Simulation summary

Calculations on Li on Ir's site in IrO2 (P42/mnm) with RPBE on r²SCAN geometries (remark: not checked against measurements) yield a solution energy (against bulk Li and bulk Ir) of -2.03 eV.
With r²SCAN+rVV10, we obtain for a surface Ru atom (bonded to O and 9 Ru, and to Cl of the adsorbate; 1.1 Å below the adsorbate-free surface's top heavy atom; one of 2 alike) beside intact adsorbed NbCl5 on 0.25 ML O(hcp)/Ru(0001)-(2×2) (areal coverage of 0.99 per square nanometer) a bond length Ru-O of 2.02 Å, a shortest bond length Ru-Ru of 2.58 Å, a longest bond length Ru-Ru of 2.86 Å and a bond length Ru-Cl (to the adsorbate) of 2.47 Å.
Calculations on the Mg_Ge defect in α-quartz germanium dioxide (net magnetization 4 μB (q = +2), 3 μB (q = +1), metastable geometry for q = +1) with DFT-r2SCAN (remark: it has rearranged away from the named sites; the same atoms are lower as another defect; the spin is unsure; one charge would lose its carrier to a band) yield a mass-weighted displacement ΔQ between the charge states (+2/+1) of 12.42 amu^½ Å and a largest displacement of an atom between the charge states (+2/+1) of 1.74 Å.
Calculations on polar orthorhombic (Pca21) HfO2 with Tb on 6.25% of the cation sites and compensating vacancies on 1.56% of the O sites (zero stress, single Hf30Tb2O63 SQS, single domain, axis 1 ∥ long axis, axis 3 ∥ P (fluorite reference)) with DFT-HSE06 (remark: not checked against measurements) yield an elastic constant C44 of 92 GPa, an elastic constant C55 of 78 GPa and an elastic constant C66 of 119 GPa.
With r²SCAN+rVV10, we obtain for an N atom (in C12H29N3Ta; bonded to 2 C and Ta; one of 2 alike) of the adsorbed product of the step N-H* + Ta(NtBu)(NEt2)3 → N-Ta(NtBu)(NEt2)2* + HNEt2 on (0001) surface of β-Si3N4 with NH2 and NH coverages of 6.0 and 6.0 nm⁻² (areal coverage of 0.67 per square nanometer) (remark: the product may have lower forms) a bond length N-C of 1.46 Å, a bond length N-Ta of 1.99 Å and a height above the adsorbate-free surface's top heavy atom of 2.5 Å.
With DFT (LDA), we obtain for a periodic (110) heterostructure of alternating CaTiO3 and CaHfO3 perovskite layers (layering 1/1 (cation planes), stress-free, SG P21/c, pseudocubic frame with a ≤ b, single-domain, 0 K, clamped lattice) (remark: the same calculation in r2SCAN+rVV10 missed its lab check; r2SCAN+rVV10 overestimates undoped CaTiO3's permittivity) a mean static permittivity of 31.1, a static permittivity normal to the layers of 32.7, a static permittivity along a of 32.7, a static permittivity along b of 34.2 and a static permittivity along c of 26.5.
With DFT-r2SCAN, we obtain for a Ga atom (bonded to 5 O; 2.76 Å from the defect) at interstitial H (charge -1; as a hydroxyl; nearest metals Ga at 2.4 Å, Ga at 2.5 Å, Ga at 2.8 Å, Ga at 3.0 Å and Ga at 3.0 Å) in Ga2O3 in the amorphous phase (remark: not checked against measurements; a learned potential made the glass; metals trap two of the electrons; includes a lasting rearrangement of the glass; without the cell's charged background, about 0.2 eV higher per unit of positive charge; with the core hole its sign may differ) an initial-state Ga 1s binding-energy shift (relative to its element's mean in the defect-free film) of 0.30 eV and an initial-state Ga 1s binding-energy shift (relative to the same atom without the defect) of -0.12 eV.
Calculations on an O atom (bonded to 1 In and 2 Ga; 3.62 Å from the defect) at interstitial H (charge -1; as H on metal; nearest metals In at 1.8 Å, In at 2.0 Å, Ga at 2.8 Å, Ga at 2.8 Å and In at 3.2 Å) in a-InGaO (In:Ga = 1:5) with HSE06 on r²SCAN geometries (remark: such values missed their lab check; a learned potential made the glass; usually not the lowest form at this charge; includes a lasting rearrangement of the glass) yield a quadrupole coupling C_Q of ¹⁷O of 5.46 MHz.
Calculations on an added Fe atom in a-Al2O3 (averaged over cells with only the lowest-energy site of each counted) with r²SCAN+rVV10 on r²SCAN geometries (remark: not checked against measurements; a learned potential made the glass) yield a transition level above valence band (+3/+2) of 0.73 eV, a transition level above valence band (+2/+1) of 3.00 eV, a transition level above valence band (+1/0) of 3.67 eV and a transition level above valence band (0/-1) of 3.74 eV.
Calculations on an interstitial H atom near the interface of a HfSiO4 layer on Si(001) (7.9 Å into the Si from interface 2 (lower Si(001) face against HfSiO4), q=+1 bonding 2 Si, q=-1 bonding 1 Si) with DFT-r2SCAN (remark: one site in one model; the same calculation in HSE06 missed its lab check) yield a transition level above valence band of Si (+1/-1) of 0.56 eV.
With ωB97M-V/SMD//B3LYP-D4, we obtain for aqueous Si-O scission with HF2⁻ as the etching species (SiF3-OSiH3 cluster for SiO2) (1 extra explicit H2O, 1 M etchant, associative mechanism) (remark: this method missed its lab check; no saddle was found, so a constrained structure stands in for it; with so few waters the separated reactants lie too high, so the etchant seems too reactive) an electronic energy of the first transition state relative to the separated reactants (Si-F forms and H transfer) of -24.9 kJ/mol.
With RPBE//rev-vdW-DF2, we obtain for the reaction MoO2Br2* → MoO2Br* + Br* on Si-terminated Mo3Si(110) precovered with 17.7 Mo per nm² (1.35 nm² cell) an energy of the transition state relative to the gas-phase reactant of -5.70 eV.